At the HSE06 ΔSCF level, an O atom (bonded to 3 Al at 1.75 to 1.84 Å; 4.0 Å into the amorphous Al2O3 from the interface) in a stack of Al₂O₃ on (110) In₀.₅Ga₀.₅As (remark: atoms' shifts narrowly missed their lab check; one small model of the interface; the alloy is an ordered stand-in) shows an E_B − ⟨E_B⟩ for O 1s (average taken inside the amorphous Al₂O₃) of 0.41 eV.

According to DFT-HSE06, Al on In's site near the interface of amorphous HfO2 on amorphous In3GaZn2O8 (3.3 Å into the amorphous In3GaZn2O8 from interface 1) (remark: one site in one model; a metastable level; the glass itself may hold the carrier; includes a wider rearrangement of the stack; this method missed its lab check) has a Fermi level above the amorphous In₃GaZn₂O₈ VBM at which charge states +2 and +1 have equal formation energy of 1.32 eV.

According to harmonic transition-state theory on r2SCAN+rVV10//rev-vdW-DF2, the reaction SiH4* → SiH3* + H* on Si-terminated tetragonal MoSi2(112) precovered with 4.0 N(CH3)2 per nm² (slab area 1.24 × 10⁻¹⁴ cm² per cell) (remark: the same calculation in rev-vdW-DF2 missed its lab check on clean surfaces' barriers; an adsorbed state may be short-lived; the saddle has no imaginary mode on a rigid slab) has a lg(k_rev/s⁻¹) at 300 °C, site-normalised, unit coverages of 1.0.

At the PBE0-D3(BJ)//ωB97X-D3(BJ) level, the gas-phase dissociative ionization e⁻ + ZnMe(dmp) → ZnMe + dmp⁺ (rearranged) + 2 e⁻ (dmp: 3-dimethylaminopropyl) (remark: not checked against measurements) shows a thermodynamic threshold (T = 0 K) of 8.22 eV.

At the transition-state theory on ωB97M-V//r2SCAN+rVV10 level, tricarbonyl(trimethylenemethane)ruthenium adsorbed on a full inhibitor layer of trimethoxy(propyl)silane (bound by Si(nPr)(OMe)3 + H* → SiC5H13O2* + CH4O; 1.6 per nm²) on a-Ta₂O₅ (4.7 OH/nm²) (1.27 nm² of surface per supercell) (remark: not checked against measurements; one patch of a glass that a learned potential made; the slab has a lower form; with estimated vibrations) shows an E_a(molecular desorption, 250 °C) in the Arrhenius rate law of 0.61 eV, a log10 of the molecular desorption rate constant in s⁻¹ at 150 °C of 10.3, a log10 of the molecular desorption rate constant in s⁻¹ at 250 °C of 11.7 and a log10 of the molecular desorption rate constant in s⁻¹ at 350 °C of 12.6.

According to PBE0-D3(BJ)//ωB97X-D3(BJ), the gas-phase ion-pair formation e⁻ + IrCp(chd) → IrCp⁻ + chd⁺ + e⁻ (chd: 1,3-cyclohexadiene) (remark: not checked against measurements) has a thermodynamic threshold (T = 0 K) of 11.60 eV.

At the DFT-r2SCAN level, an O atom (bonded to 1 In, 1 Ga and 2 Zn; 2.81 Å from the defect) at an O vacancy (charge +2; the missing O was bonded to 3 In and 1 Zn; nearest metals In at 2.2 Å, Zn at 2.3 Å, In at 2.4 Å, In at 2.6 Å and Ga at 3.1 Å) in amorphous form of InGaZnO₄ (remark: such values missed their lab check; a learned potential made the glass) shows a ¹⁷O quadrupole coupling C_Q (eQV_zz/h) of -2.94 MHz and an EFG asymmetry parameter η of 0.64.

At the ωB97M-V//ωB97X-D3(BJ) level, the gas-phase protolysis RhCp(CO)2 + CH3OH → Rh(CH3O)(CO)2 + CpH (remark: this method missed its lab check on activation energies; the saddle lies below the separated products) shows a 298 K activation enthalpy for the singlet channel measured from the separated-reactant asymptote of 104.7 kJ mol⁻¹.